Task: estimate the DFT (r2SCAN) result for a (111)-oriented surface of BeAl₂GeN₄ [No. 121] (remark: may be polar).
Answer: E_surf 2.96 J m-2

Q: What does DFT (r2SCAN) give for NaLa₃GeS₃ [No. 214]?
A: The elastic shear modulus is 34 GPa and the E-modulus is 85 GPa.